Calculated properties

Ca2Rh(111) in Fm-3m, film 11.8 angstroms in thickness
functional: MS0
work function: 2.59 eV

ScGeO in P4/nmm, (100) surface, 9.2 Å film
functional: vdW-DF-C09
work function: 3.48 eV

Sc3Rh4Zn(10-10) in R-3m, film 6.4 angstroms in thickness
functional: AM05
work function: 3.37 eV

Y2Zr2N3(001) in C2/m, film 11.1 angstroms in thickness
functional: r²SCAN+D3(BJ)-ATM+SOC
work function: 3.59 eV

AgCu2Al2 in P4/mbm, (100) surface, 10.7 Å film
functional: DFT-PBEsol
work function: 4.50 eV

SrMg2Ag2Sn2(10-10) in R-3m, film 5.4 angstroms in thickness
functional: DFT-HSE06
work function: 3.32 eV

Ti4SnPN2(11-20) in P-6m2, film 7.8 angstroms in thickness
functional: DFT-HSE06
work function: 3.60 eV

Ti3Ir2NiInAl2(010) in Amm2, film 6.2 angstroms in thickness
functional: r²SCAN+rVV10
work function: 4.42 eV

WRu2Zn(110) in Fm-3m, film 4.3 angstroms in thickness
functional: DFT-HSE06
work function: 4.83 eV

ZrV2B2 in I4/mmm, (100) surface, 10.2 Å film
functional: DFT-r2SCAN
work function: 4.24 eV

Ta5Ru6Cu in Immm, (001) surface, 6.6 Å film
functional: rev-vdW-DF2
work function: 5.17 eV

NbWS3Se, Sb_{Se} in a sheet, 1 of 6 replaced
functional: r²SCAN+SOC
remark: doubtful
work function: 5.91 eV

Ir2ZnGa in P4/mmm, (110) surface, 12.7 Å film
functional: DFT (LDA)
work function: 5.39 eV

RuAsTe(001) in P2_1/c, film 14.7 angstroms in thickness
functional: rSCAN
work function: 4.69 eV

Ca5Mg4Y(110) in P4/mmm, film 5.5 angstroms in thickness
functional: HSEsol
work function: 2.87 eV

MgRh2Zn2, film, in (100) orientation,, around 14 Å in thickness, indices relative to the ordered structure's axes, outermost Zn exchanged for Al
functional: vdW-DF-cx
work function: 4.06 eV